Computed values

formula; symmetry; method; remark; energy relative to the composition-weighted average of Sr₃MnSnO₇ and Sr₃TiSnO₇ in their I4mm forms [meV per atom]
orthorhombic Sr₆TiMnSn₂O₁₄; Amm2, No. 38; r2SCAN; doubtful: the cell and its end members may not have kept one structure; -7.274